compound & functional & remark & electronic reaction energy [eV] & reaction free energy with each gas at 1 bar (200 °C) [eV] & reaction free energy with each gas at 1 bar (300 °C) [eV] & reaction free energy with each gas at 1 bar (400 °C) [eV] \\
\hline
the reaction MoBr4(g) + 2 H2O(g) → Mo(s) + O2(g) + 4 HBr(g) & rev-vdW-DF2 & this method missed its lab check, putting depositions too far uphill & 5.67 & 4.15 & 3.92 & 3.69 \\